crystal & space group & case & functional & remark & result \\
\hline
Hg3ZnSeTe3 & Pmm2 & +0.8% biaxial strain in the (001) plane & r²SCAN+D4 & - & energy relative to the unstrained structure 0.548 meV/atom; average in-plane normal stress (+ tensile, − compressive) 0.335 GPa \\
InGa2AlSb2As2 & Cm & -2% uniaxial strain along [001] & DFT (PBEsol) & - & energy relative to the unstrained structure 2.845 meV/atom; uniaxial stress (tension positive) -1.679 GPa \\
MnAgZnIn & #99 & uniaxial strain ∥ [110]: -2.25% & r2SCAN meta-GGA & doubtful & energy relative to the unstrained structure 2.817 meV/atom; uniaxial stress (tension positive) -1.646 GPa \\
CsKZrF$_{6}$ & #149 & under biaxial strain of -1.5% in the (10$\bar{1}$0) plane & PET-MAD-S 1.6 (machine-learned potential) & - & energy relative to the unstrained structure 0.483 meV/atom; average in-plane normal stress (+ tensile, − compressive) -0.236 GPa \\